Crystal  Case  Functional  Remark  Result
Si  Ni_i center, neutral, defect concentration 1 × 10²⁰ cm⁻³  r²SCAN + T-matrix and Boltzmann transport  this method missed its lab check; rough, as an atom is too loosely held to be harmonic  average defect scattering rate of 1 THz phonons from the force-constant difference alone 0.016 ns⁻¹; average defect scattering rate of 1.5 THz phonons from the force-constant difference alone 0.090 ns⁻¹; average defect scattering rate of 2 THz phonons from the force-constant difference alone 0.33 ns⁻¹; average defect scattering rate of 3 THz phonons from the force-constant difference alone 3.8 ns⁻¹; average defect scattering rate of 4 THz phonons from the force-constant difference alone 39 ns⁻¹; average defect scattering rate of 6 THz phonons from the force-constant difference alone 70 ns⁻¹
reaction Ru(C2H5)Cp(CO)2* → Ru(C2H4)Cp(CO)2* + H* on Ru(0001) precovered with 1.3 (Cp) per nm²  A = 1.59 nm²  harmonic transition-state theory on rev-vdW-DF2  this method missed its lab check on clean surfaces' barriers; may be too fast, as any rise to the separated fragments isn't counted  log10(k_f/s⁻¹) at 200 °C 6.1; log10(k_f/s⁻¹) at 300 °C 7.2; log10(k_f/s⁻¹) at 400 °C 8.0; log₁₀ of the reaction probability per gas-surface collision at 300 °C, without blocking by the layer 0.0
amorphous phase of SiO2  one Kr atom  transition-state theory on PBE0-D3(BJ) on r²SCAN+rVV10 geometries  not checked against measurements; a learned potential made the glass; uncertain by an order of magnitude or more  log10 P (P in mol m⁻¹ s⁻¹ Pa⁻¹, dilute gas, 200 °C, median of 5 cells) -31.8; log10 P (P in mol m⁻¹ s⁻¹ Pa⁻¹, dilute gas, 400 °C, median of 5 cells) -26.6; log10 P (P in mol m⁻¹ s⁻¹ Pa⁻¹, dilute gas, 900 °C, median of 5 cells) -21.3
aqueous-phase cleavage of the SiHF-Si backbond by HF on an edge of the H-capped Si10 cage model of Si(100)  3 extra explicit H2O, [etchant] = 1 M, associative pathway  ωB97M-V/C-PCM//B3LYP-D4  this method missed its lab check; B3LYP-D4 and ωB97M-V disagree, so the saddle may be misplaced  activation free energy at 25 °C (largest rise from the reactants or any earlier minimum) 95.6 kJ mol⁻¹; log10(k_Eyring/s⁻¹) per bond at 25 °C with 1 mol/L etchant -4.0